Computed values

BaSrHf2O6 in P4/mmm ([110]–[001] shear strain: +3.6%) was studied in r2SCAN, where its strain energy equals 5.383 meV atom⁻¹ and its shear stress τ equals 3.400 GPa.
ScCu2GaO4 in P312 (+3% biaxial strain parallel to (0001)) was studied in PBEsol, where its calculated E_gap equals 1.50 eV.
Within PBEsol, CuZn3O4 in P3m1 is found to have a cell volume per atom of 11.7 Å^3/atom.
Within PET-OMat-S (machine-learned potential), Mn3Co3AsP2 in P-6 is found to have a wavenumber of the lowest-lying optical phonon at the Brillouin zone centre (negative if imaginary) of 138.3 cm-1.